{"compound": "TaTi4C5 (001) surface", "space_group": "I4/m", "system": "6.5 Å thick", "method": "DFT-r2SCAN", "vacuum work function [eV]": 4.00}
{"compound": "LaScRhSi2 (100) surface", "space_group": "I-4m2", "system": "4.2 Å thick", "method": "DFT (LDA)", "vacuum work function [eV]": 2.92}
{"compound": "Ta8Ni", "space_group": "I4/mmm", "system": "(110) surface, 13.5 Å film", "method": "DFT-PBEsol", "vacuum work function [eV]": 4.92}
{"compound": "Pt5Ag6", "system": "(100)-oriented film, approx. thickness: 9 Å, orientation: {211} (parent cubic basis), substitution: Ni for outermost Pt", "method": "DFT-PBEsol", "vacuum work function [eV]": 4.75}
{"compound": "hafnium(III) nitride", "system": "(11-20)-oriented film, ~8 Å thick, outermost Hf replaced by Mo", "method": "DFT-PBEsol", "vacuum work function [eV]": 4.30}
{"compound": "CaLa4Te5 (100) surface", "space_group": "I4/mmm", "system": "9.0 Å thick", "method": "HISS", "vacuum work function [eV]": 2.78}
{"compound": "SrAu3Sn3 (001) surface", "space_group": "Pmmn", "system": "9.5 Å thick", "method": "DFT-PBEsol", "vacuum work function [eV]": 4.39}
{"compound": "Mg3PdAl3Ge2 (10-10) surface", "space_group": "P-62m", "system": "17.5 Å thick", "method": "DFT (LDA)", "vacuum work function [eV]": 4.10}
{"compound": "Zr3In2Al (110) surface", "space_group": "P4/mmm", "system": "4.4 Å thick", "method": "r2SCAN+SOC", "vacuum work function [eV]": 3.76}
{"compound": "YZn4Ga2 (110) surface", "space_group": "Cmmm", "system": "11.6 Å thick", "method": "DFT (LDA)", "vacuum work function [eV]": 4.43}
{"compound": "HfNb2WN4 (11-20) surface", "space_group": "P-6m2", "system": "5.9 Å thick", "method": "DFT-r2SCAN", "vacuum work function [eV]": 3.95}
{"compound": "Sc3NiZn2 (101) surface", "space_group": "P4/mmm", "system": "12.3 Å thick", "method": "DFT (LDA)", "vacuum work function [eV]": 3.39}
{"compound": "Mg4In3Ga2", "system": "(110)-oriented film, film thickness ~8 Å, plane indexed on the ordered lattice, Hg replacing the outermost In atoms", "method": "DFT (LDA)", "vacuum work function [eV]": 4.03}
{"compound": "Pt2Ni8Ga (110) surface", "space_group": "C2/m", "system": "3.5 Å thick", "method": "DFT-PBEsol", "vacuum work function [eV]": 5.01}
{"compound": "GaSnBi (110) surface", "space_group": "I4mm", "system": "12.2 Å thick", "method": "DFT-HSE06", "vacuum work function [eV]": 4.04}
{"compound": "Pd2NiAu", "space_group": "R-3m", "system": "(11-20) surface, 5.5 Å film", "method": "AM05", "vacuum work function [eV]": 4.67}